formula & space group & theory & remark & result \\
\hline
Sc3Pd12Sn & P4/mmm & r2SCAN meta-GGA & - & plasma energy ħω_p 3.50 eV; Fermi velocity vF (rms) 3.64 ×10⁵ m/s; bulk resistivity × electron mean free path 17.2 ×10⁻¹⁶ Ω m²; lowest free-carrier plasma energy 2.98 eV; largest intraband plasma frequency 3.74 eV; ρλ product along the best axis 16.0 ×10⁻¹⁶ Ω m² \\
Y3VB7 & Cmcm & r2SCAN meta-GGA & - & average volume per atom 11.7 Å³/atom \\
Rh6ZnGa5 & Cmmm & r2SCAN meta-GGA & - & number of electrons in occupied 4d states per Rh atom 8.5; band center ε_4d − EF of occupied Rh states -3.06 eV; number of electrons in occupied 3d states per Zn atom 10; band center ε_3d − EF of occupied Zn states -7.61 eV; number of electrons in occupied 4s states per Ga atom 1.0; band center ε_4s − EF of occupied Ga states -8.16 eV \\
TiRhZnAl & F-43m & r2SCAN meta-GGA & - & plasma energy ħω_p 0.53 eV; Fermi velocity vF (rms) 1.35 ×10⁵ m/s; bulk resistivity × electron mean free path 259 ×10⁻¹⁶ Ω m² \\
HoCuAs2 & P4/nmm & r2SCAN meta-GGA & - & Ho 5d contribution to N(EF) in states per eV per Ho atom 0.13; Cu 3d contribution to N(EF) in states per eV per Cu atom 0.096; As 4s contribution to N(EF) in states per eV per As atom 0.023; As 4p contribution to N(EF) in states per eV per As atom 0.23 \\
ThPuBr6 & R-3 & HSE06 hybrid DFT & - & calculated direct band gap 1.30 eV \\
Zn3FeCr8S16 & R3m & r2SCAN meta-GGA & - & effective mass of electrons 5.60 mₑ \\
KZn2(BO3)Br2 & R32 & r²SCAN shifted to the HSE06 gap & - & n⊥c (λ = 589 nm) 1.61; refractive index n in the crystallographic c direction at λ = 589 nm 1.66 \\
Sr3B2N4 & Pm-3m & r2SCAN meta-GGA & - & ratio of bulk modulus to shear modulus 2.06; P-wave velocity VP 5.78 km s⁻¹; vt 3.14 km s⁻¹; vm 3.50 km s⁻¹; Debye temperature (ΘD) 410 K; theoretical minimum κL 1.0 W/(m K) \\
La3BiPO & P2_1/m & r²SCAN+rVV10 & metallic, and in good metals electrons carry most of the heat & ratio of bulk modulus to shear modulus 1.69; P-wave velocity VP 3.97 km s⁻¹; vt 2.29 km s⁻¹; vm 2.54 km s⁻¹; Debye temperature (ΘD) 244 K; theoretical minimum κL 0.50 W/(m K) \\
CsNi(CN)2Br & I4/mmm & r2SCAN meta-GGA & - & EFG Vzz (N) -5.64 ×10²¹ V/m²; nitrogen electric field gradient (EFG) asymmetry parameter 0.18; magnitude of the N quadrupole coupling constant 2.79 MHz; highest N NQR frequency 2.22 MHz; EFG Vzz (Br) 18.8 ×10²¹ V/m²; bromine electric field gradient (EFG) asymmetry parameter 0.00 \\
Rh6Be5As & Cmmm & r2SCAN meta-GGA & - & R at λ = 450 nm 47 %; R at λ = 550 nm 46 %; R at λ = 633 nm 46 %; R at λ = 650 nm 46 % \\
Sr2CePuO6 & P2_1/c & r2SCAN meta-GGA & - & calculated VBM–CBM gap 0.93 eV \\
CsPd2Cl5 & Pnma & HSE06 hybrid DFT & - & calculated VBM–CBM gap 2.88 eV \\
YMoGe & Pnma & r2SCAN meta-GGA & - & number of electrons in occupied 4p states per Ge atom 3.0; band center ε_4p − EF of occupied Ge states -2.61 eV \\
GeIr2Se5 & P2/m & r²SCAN+rVV10 & - & elastic stiffness constant C44 15.4 GPa; elastic stiffness constant C55 24.3 GPa; elastic stiffness constant C66 52.5 GPa; elastic stiffness constant C15 1.2 GPa; elastic stiffness constant C25 7.0 GPa; elastic stiffness constant C35 -0.2 GPa \\
La4Rh7Sb6 & Im-3m & r2SCAN meta-GGA & - & number of electrons in occupied 5d states per La atom 2.2; band center ε_5d − EF of occupied La states -3.04 eV; number of electrons in occupied 4f states per La atom 0.2; band center ε_4f − EF of occupied La states -2.37 eV; number of electrons in occupied 4d states per Rh atom 8.4; band center ε_4d − EF of occupied Rh states -2.57 eV \\
Y2Ir2Ga3 & C2/m & r2SCAN meta-GGA & - & interband contribution to ε2 at 0.5 eV 36; interband contribution to ε2 at 0.75 eV 35; interband contribution to ε2 at 1 eV 29; interband contribution to ε2 at 1.25 eV 27; interband contribution to ε2 at 1.5 eV 20; interband contribution to ε2 at 2 eV 14 \\
BaCaCu10 & Pmmm & r2SCAN meta-GGA & - & ρλ figure of merit along the worst transport axis 19.1 ×10⁻¹⁶ Ω m² \\
Cr2SnPoO8 & Cmmm & r²SCAN+U & - & N(EF) with SOC 0.26 per eV per atom \\
FeIr2Pt & P2/m & r2SCAN meta-GGA & - & nearest-neighbour Fe–Ir distance 2.70 Å; nearest-neighbour Ir–Pt distance 2.70 Å \\
Ag2NiF6 & P4_2/mnm & r²SCAN+U & - & DOS at the Fermi level 0.052 per eV per atom \\
Li3TeI & P21/m & r²SCAN+rVV10 & - & electron mass parallel to the b-axis 0.38 mₑ; electron effective mass along a direction 13° from [101] 0.44 mₑ; electron effective mass along a direction 14° from [10−1] 0.55 mₑ \\
LaMg6Ga2 & P4/mmm & r2SCAN meta-GGA & - & modulus of rigidity (G) 34.5 GPa; Young's modulus 83.8 GPa; lateral contraction ratio ν 0.22; ρ_calc 3.44 g cm⁻³; inverse volume compressibility 48.9 GPa; A^U 0.44 \\